First-principles data

Q: What does PBEsol give for MnHfO3 [#148]?
A: The transverse speed of sound in a polycrystal is 2.416 km/s and the elastic Debye temperature is 355.4 K.

Q: What does MACE-MPA-0 (machine-learned potential) give for Rb2K2SeS [#31]?
A: The transverse speed of sound in a polycrystal is 1.790 km/s and the elastic Debye temperature is 181.6 K.

Task: estimate the PBEsol result for Na3TaS2Se2 [#42].
Answer: transverse speed of sound in a polycrystal 1.460 km/s and elastic Debye temperature 169.2 K

Task: estimate the PET-OMAD-S (machine-learned potential) result for Nb3MoW [#63].
Answer: transverse speed of sound in a polycrystal 2.218 km/s and elastic Debye temperature 291.6 K

Task: estimate the r2SCAN result for Al2HF5 [#5].
Answer: transverse speed of sound in a polycrystal 4.631 km/s and elastic Debye temperature 685.1 K

Q: What does PBEsol give for HfZr2NiRu2 [I4mm]?
A: The transverse speed of sound in a polycrystal is 2.460 km/s and the elastic Debye temperature is 323.4 K.

Task: estimate the PBE0-1/3 result for Ga2AlAsSeS2 [#8].
Answer: transverse speed of sound in a polycrystal 2.700 km/s and elastic Debye temperature 313.7 K

Task: estimate the HSE06 result for LaIn2AuO6 [#2].
Answer: transverse speed of sound in a polycrystal 2.605 km/s and elastic Debye temperature 362.1 K

Task: estimate the PBEsol result for Ir4Bi3SbP4 [P1].
Answer: transverse speed of sound in a polycrystal 2.735 km/s and elastic Debye temperature 337.4 K

Task: estimate the PET-OMat-S (machine-learned potential) result for Sm2Rh6BC [#225].
Answer: transverse speed of sound in a polycrystal 2.773 km/s and elastic Debye temperature 374.6 K

Q: What does HSEsol give for B2NP [P3m1]?
A: The transverse speed of sound in a polycrystal is 8.110 km/s and the elastic Debye temperature is 1297 K.

Q: What does r2SCAN give for Os3RuSe8 [#148]?
A: The transverse speed of sound in a polycrystal is 3.357 km/s and the elastic Debye temperature is 423.5 K.

Task: estimate the PBEsol result for Na2MoO2S2 [#15] (remark: doubtful: it relaxed to a cell whose proportions differ from the given one's by over 8%).
Answer: transverse speed of sound in a polycrystal 1.500 km/s and elastic Debye temperature 183.3 K

Task: estimate the PET-OMAD-S (machine-learned potential) result for Pd2PtTe6 [#148].
Answer: transverse speed of sound in a polycrystal 1.839 km/s and elastic Debye temperature 213.1 K

Task: estimate the PBEsol result for Ni2TaPO7 [Cm] (remark: not the ground state).
Answer: transverse speed of sound in a polycrystal 2.802 km/s and elastic Debye temperature 413.1 K

Task: estimate the vdW-DF3-opt1 result for titanium orthosilicate [#65].
Answer: transverse speed of sound in a polycrystal 5.904 km/s and elastic Debye temperature 933.4 K

Task: estimate the PBEsol result for Mn3Pb [#99].
Answer: transverse speed of sound in a polycrystal 2.332 km/s and elastic Debye temperature 315.4 K

Task: estimate the PBEsol result for InB3P2As2 [#38].
Answer: transverse speed of sound in a polycrystal 3.457 km/s and elastic Debye temperature 455.9 K

Task: estimate the optPBE-vdW result for GaBP2 [#115].
Answer: transverse speed of sound in a polycrystal 4.689 km/s and elastic Debye temperature 610.0 K

Task: estimate the HSE06 result for SrCaSn3O8 [Cm].
Answer: transverse speed of sound in a polycrystal 3.021 km/s and elastic Debye temperature 414.1 K

Q: What does PET-OMat-S (machine-learned potential) give for BaSrPb4Te6 [#12]?
A: The transverse speed of sound in a polycrystal is 1.563 km/s and the elastic Debye temperature is 155.3 K.

Task: estimate the PBEsol result for CdHg2Zn2S5 [#44].
Answer: transverse speed of sound in a polycrystal 1.918 km/s and elastic Debye temperature 227.2 K

Q: What does SevenNet-l3i5 (machine-learned potential) give for MgZnGeSe2S2 [#5]?
A: The transverse speed of sound in a polycrystal is 2.168 km/s and the elastic Debye temperature is 249.0 K.

Q: What does PBEsol give for Zn6TeS4Se [Cm]?
A: The transverse speed of sound in a polycrystal is 2.541 km/s and the elastic Debye temperature is 306.5 K.